Simulation summary

| Formula | Symmetry | Case | Theory | Electron affinity χ [eV] |
|---|---|---|---|---|
| CdHg2Zn2Se5 | Imm2 | (100) surface, 4.2 Å film | HISS | 3.57 |
| potassium lithium chromium oxide (KLiCrO4) | I-4 | (100) slab, 5.5 Å thick film | HSE12s | 2.16 |
| In5NP2Sb2 | R3m | (11-20) slab, 8.4 Å thick film | r2SCAN | 4.38 |
| beryllium zinc sulfide (BeZnS2) | Cm | (11-20) slab, 7.2 Å thick film | PBEsol | 3.28 |